Calculated properties

At the MS-B86bl level, a neutral silver vacancy defect in Ag1 Pd2 Zn1 (P4/mmm) (32-atom cell) shows a N(E) within ~0.4 eV of E_F of 0.274 states/eV per atom.
According to OFR2, AuAgIn (I4mm) (remark: doubtful) has a Fermi velocity averaged over the Fermi surface of 11.42 10⁵ m/s.
According to DFT (r2SCAN), a neutral nickel vacancy defect (11-fold site) in Ni6 P4 Sc1 (P-6m2) (33-atom cell) has a N(E) within ~0.4 eV of E_F of 0.494 states/eV per atom.
At the GW (G0W0 from HSE06) level, LiNbO3-type MgTiO3 (R3c) shows a calculated widest band gap in the vicinity of the Fermi level of 6.122 eV and a calculated ε(lowest unoccupied) − ε(highest occupied) of 6.122 eV. Experiment gives MgTiO3 (R-3) a band gap of 3.7 eV (298 K).
According to HISS, P1 Sc1 Se1 (P4/nmm) has a calculated ε(lowest unoccupied) − ε(highest occupied) of 0.000 eV.
At the hybrid DFT (HSE06) level, a neutral palladium vacancy defect (next to 2 Hf, 4 Pd and 6 Zn) in Hf1 Pd6 Zn5 (Cmmm) (36-atom cell) shows a N(E) within ~0.4 eV of E_F of 0.260 states/eV per atom.
According to DFT (r2SCAN), a (110) film of In1 La1 Mg1 Sr1 (about 14 Å thick, with Cd for the outermost In) has a N(E) within ~0.2 eV of E_F of 0.923 states/eV per atom.
At the r²SCAN+SOC level, Ir4 Ru1 Y5 (P4/mmm) (remark: doubtful) shows a N(E) within ~0.2 eV of E_F of 0.439 states/eV per atom.